Formula, Symmetry, Functional, Remark, Result, expt.
PtSn2NbS8, "P2/m, No. 10", r2SCAN, -, density of states within about 0.4 eV of the Fermi level 0.274 states/eV per atom, -
AgHfY, "P21/m, No. 11", AM05, -, density of states within about 0.4 eV of the Fermi level 0.867 states/eV per atom, -
Ni3ScB2, "P6/mmm, No. 191", AM05, -, density of states within about 0.4 eV of the Fermi level 0.648 states/eV per atom, -
Ga3ZnPt4Ge4, "P-43m, No. 215", PBEsol, -, density of states within about 0.4 eV of the Fermi level 0.324 states/eV per atom, -
Mg6La4CuAg, Fmm2, HSEsol, -, density of states within about 0.4 eV of the Fermi level 0.648 states/eV per atom, -
MoAl5, P6322, SCAN+rVV10, -, density of states within about 0.4 eV of the Fermi level 0.189 states/eV per atom, -
A15 SnMo3, "Pm-3n, No. 223", LAK, -, density of states within about 0.4 eV of the Fermi level 0.588 states/eV per atom, -
Ni5Mo, "P4/mmm, No. 123", PBEsol, -, density of states within about 0.4 eV of the Fermi level 1.371 states/eV per atom; spin polarisation near the Fermi level -41.55 %; highest zone-centre vibration of the computed cell 289.6 cm⁻¹; largest spin moment on one atom 0.668 μB, -
MgHfNiPd, Cmm2, optB88-vdW, -, density of states within about 0.4 eV of the Fermi level 0.600 states/eV per atom, -
CdZnFe2Ti8, "I4/mmm, No. 139", PBEsol, -, density of states within about 0.4 eV of the Fermi level 0.810 states/eV per atom, -
Pt2Sc2LaMg, "C2/m, No. 12", PBEsol, -, density of states within about 0.4 eV of the Fermi level 0.794 states/eV per atom, -
Ga2Fe2Si, "C2/m, No. 12", PBEsol, doubtful: two programs disagree under PBEsol, density of states within about 0.4 eV of the Fermi level 0.962 states/eV per atom, -
V2CrS6, P-31m, MS1, -, density of states within about 0.4 eV of the Fermi level 0.433 states/eV per atom; spin polarisation near the Fermi level 83.70 %; largest spin moment on one atom 2.679 μB, -
ZrMo2CN2, "I4/mmm, No. 139", HLE17, -, density of states within about 0.4 eV of the Fermi level 0.588 states/eV per atom, -
Pt4S3Se2Te3, "P3m1, No. 156", rev-vdW-DF2, doubtful, density of states within about 0.4 eV of the Fermi level 0.525 states/eV per atom, -
Pt2Ru, "C2/m, No. 12", AM05, -, density of states within about 0.4 eV of the Fermi level 1.324 states/eV per atom, -
PdNi2Ti2, "C2/m, No. 12", r2SCAN, doubtful: it relaxed to a cell whose proportions differ from the given one's by over 8%, density of states within about 0.4 eV of the Fermi level 0.724 states/eV per atom; shear modulus (Hill average) 40.14 GPa; Young's modulus (Hill average) 111.4 GPa; highest zone-centre vibration of the computed cell 315.7 cm⁻¹; energy of mixing from Ti2Ni3 and Ti2Pd3 in the C2/m structure 23.80 meV/atom; Poisson's ratio (Hill average) 0.388, -
TiTa4NbC6, P3m1, PBEsol, -, density of states within about 0.4 eV of the Fermi level 0.314 states/eV per atom; shear modulus (Hill average) 224.6 GPa; Young's modulus (Hill average) 547.7 GPa; elastic constant C11 613.6 GPa; elastic constant C12 164.9 GPa; elastic constant C13 200.4 GPa, -
Fe4Si3Ge, "Im-3m, No. 229", vdW-DF2, doubtful, density of states within about 0.4 eV of the Fermi level 0.585 states/eV per atom, -
Sn3ZrSe8, "R-3m, No. 166", LDA, -, density of states within about 0.4 eV of the Fermi level 0.391 states/eV per atom, -
Ta2PdS4Se2, "C2/m, No. 12", rev-vdW-DF2, -, density of states within about 0.4 eV of the Fermi level 0.162 states/eV per atom, -
WB, "P21/m, No. 11", HISS, -, density of states within about 0.4 eV of the Fermi level 0.297 states/eV per atom, -
CuFeS2, C2, HSE06, -, density of states within about 0.4 eV of the Fermi level 0.385 states/eV per atom, -
B2 FeCo, -, HSE06, -, density of states within about 0.4 eV of the Fermi level 0.157 states/eV per atom; spin polarisation near the Fermi level 71.98 %; largest spin moment on one atom 3.334 μB, "ordered moment = 2.8 μB (for Fe, ordered alloy, approximate, neutron diffraction and magnetization)"